Calculated properties

* gaseous Ta(NEt)Br3, name: tribromo(ethylimido)tantalum: binary-encounter-Bethe (BEB) theory on Hartree-Fock orbitals with an ωB97M-V threshold (remark: not checked against measurements; Hartree-Fock's electronic state may differ from DFT's) electron-impact total ionization cross section (TICS) at 10 eV 0.115 Å², electron-impact total ionization cross section (TICS) at 12 eV 0.788 Å², electron-impact total ionization cross section (TICS) at 15 eV 3.63 Å², electron-impact total ionization cross section (TICS) at 20 eV 9.20 Å², electron-impact total ionization cross section (TICS) at 30 eV 16.3 Å², electron-impact total ionization cross section (TICS) at 50 eV 21.6 Å²
* gaseous RuO2I, name: iododioxoruthenium: binary-encounter-Bethe (BEB) theory on Hartree-Fock orbitals with an ωB97M-V threshold (remark: not checked against measurements; Hartree-Fock's electronic state may differ from DFT's) electron-impact total ionization cross section (TICS) at 10 eV 0.0243 Å², electron-impact total ionization cross section (TICS) at 12 eV 0.766 Å², electron-impact total ionization cross section (TICS) at 15 eV 2.18 Å², electron-impact total ionization cross section (TICS) at 20 eV 4.48 Å², electron-impact total ionization cross section (TICS) at 30 eV 7.81 Å², electron-impact total ionization cross section (TICS) at 50 eV 10.5 Å²
* gaseous TiF(OH)2, name: fluorodihydroxotitanium: binary-encounter-Bethe (BEB) theory on Hartree-Fock orbitals with an ωB97M-V threshold (remark: not checked against measurements; Hartree-Fock's electronic state may differ from DFT's) electron-impact total ionization cross section (TICS) at 10 eV 0.0712 Å², electron-impact total ionization cross section (TICS) at 12 eV 0.161 Å², electron-impact total ionization cross section (TICS) at 15 eV 0.490 Å², electron-impact total ionization cross section (TICS) at 20 eV 1.77 Å², electron-impact total ionization cross section (TICS) at 30 eV 4.10 Å², electron-impact total ionization cross section (TICS) at 50 eV 6.37 Å²
* gaseous AlH3(NCMe), name: (acetonitrile)trihydridoaluminium: binary-encounter-Bethe (BEB) theory on Hartree-Fock orbitals with an ωB97M-V threshold (remark: not checked against measurements) electron-impact total ionization cross section (TICS) at 10 eV 0.154 Å², electron-impact total ionization cross section (TICS) at 12 eV 1.07 Å², electron-impact total ionization cross section (TICS) at 15 eV 2.43 Å², electron-impact total ionization cross section (TICS) at 20 eV 4.76 Å², electron-impact total ionization cross section (TICS) at 30 eV 8.00 Å², electron-impact total ionization cross section (TICS) at 50 eV 10.2 Å²
* gaseous SiH(NsBu2), name: (di-sec-butylamido)hydridosilicon: binary-encounter-Bethe (BEB) theory on Hartree-Fock orbitals with an ωB97M-V threshold (remark: not checked against measurements) electron-impact total ionization cross section (TICS) at 10 eV 0.639 Å², electron-impact total ionization cross section (TICS) at 12 eV 1.50 Å², electron-impact total ionization cross section (TICS) at 15 eV 3.71 Å², electron-impact total ionization cross section (TICS) at 20 eV 9.47 Å², electron-impact total ionization cross section (TICS) at 30 eV 18.1 Å², electron-impact total ionization cross section (TICS) at 50 eV 25.1 Å²
* gaseous THF, name: tetrahydrofuran: binary-encounter-Bethe (BEB) theory on Hartree-Fock orbitals with an ωB97M-V threshold (remark: not checked against measurements) electron-impact total ionization cross section (TICS) at 10 eV 0.0573 Å², electron-impact total ionization cross section (TICS) at 12 eV 0.282 Å², electron-impact total ionization cross section (TICS) at 15 eV 1.06 Å², electron-impact total ionization cross section (TICS) at 20 eV 3.25 Å², electron-impact total ionization cross section (TICS) at 30 eV 6.97 Å², electron-impact total ionization cross section (TICS) at 50 eV 10.4 Å²
* gaseous SiF2(NEtMe), name: (ethylmethylamido)difluorosilicon: binary-encounter-Bethe (BEB) theory on Hartree-Fock orbitals with an ωB97M-V threshold (remark: not checked against measurements) electron-impact total ionization cross section (TICS) at 10 eV 0.196 Å², electron-impact total ionization cross section (TICS) at 12 eV 0.514 Å², electron-impact total ionization cross section (TICS) at 15 eV 1.25 Å², electron-impact total ionization cross section (TICS) at 20 eV 3.60 Å², electron-impact total ionization cross section (TICS) at 30 eV 8.09 Å², electron-impact total ionization cross section (TICS) at 50 eV 12.4 Å²
* gaseous InMe2(OCH2CF3), name: dimethyl(2,2,2-trifluoroethoxo)indium: binary-encounter-Bethe (BEB) theory on Hartree-Fock orbitals with an ωB97M-V threshold (remark: not checked against measurements) electron-impact total ionization cross section (TICS) at 10 eV 0.0638 Å², electron-impact total ionization cross section (TICS) at 12 eV 0.421 Å², electron-impact total ionization cross section (TICS) at 15 eV 1.35 Å², electron-impact total ionization cross section (TICS) at 20 eV 4.24 Å², electron-impact total ionization cross section (TICS) at 30 eV 9.44 Å², electron-impact total ionization cross section (TICS) at 50 eV 14.9 Å²
* gaseous SnMe3Br, name: bromotrimethyltin: binary-encounter-Bethe (BEB) theory on Hartree-Fock orbitals with an ωB97M-V threshold (remark: not checked against measurements) electron-impact total ionization cross section (TICS) at 10 eV 0.122 Å², electron-impact total ionization cross section (TICS) at 12 eV 0.987 Å², electron-impact total ionization cross section (TICS) at 15 eV 3.00 Å², electron-impact total ionization cross section (TICS) at 20 eV 7.17 Å², electron-impact total ionization cross section (TICS) at 30 eV 12.6 Å², electron-impact total ionization cross section (TICS) at 50 eV 16.5 Å²
* gaseous Ir(OMe)2, name: dimethoxoiridium: binary-encounter-Bethe (BEB) theory on Hartree-Fock orbitals with an ωB97M-V threshold (remark: not checked against measurements; Hartree-Fock's electronic state may differ from DFT's; a ground state's spin is unsure) electron-impact total ionization cross section (TICS) at 10 eV 0.206 Å², electron-impact total ionization cross section (TICS) at 12 eV 0.650 Å², electron-impact total ionization cross section (TICS) at 15 eV 1.95 Å², electron-impact total ionization cross section (TICS) at 20 eV 4.61 Å², electron-impact total ionization cross section (TICS) at 30 eV 8.93 Å², electron-impact total ionization cross section (TICS) at 50 eV 12.8 Å²
* gaseous SiHEt3, name: triethylsilane: binary-encounter-Bethe (BEB) theory on Hartree-Fock orbitals with an ωB97M-V threshold (remark: not checked against measurements) electron-impact total ionization cross section (TICS) at 10 eV 0.0284 Å², electron-impact total ionization cross section (TICS) at 12 eV 0.636 Å², electron-impact total ionization cross section (TICS) at 15 eV 2.37 Å², electron-impact total ionization cross section (TICS) at 20 eV 7.03 Å², electron-impact total ionization cross section (TICS) at 30 eV 13.8 Å², electron-impact total ionization cross section (TICS) at 50 eV 19.3 Å²
* gaseous AlCl(OMe), name: chloro(methoxo)aluminium: binary-encounter-Bethe (BEB) theory on Hartree-Fock orbitals with an ωB97M-V threshold (remark: not checked against measurements) electron-impact total ionization cross section (TICS) at 10 eV 0.234 Å², electron-impact total ionization cross section (TICS) at 12 eV 0.525 Å², electron-impact total ionization cross section (TICS) at 15 eV 1.61 Å², electron-impact total ionization cross section (TICS) at 20 eV 3.88 Å², electron-impact total ionization cross section (TICS) at 30 eV 7.06 Å², electron-impact total ionization cross section (TICS) at 50 eV 9.62 Å²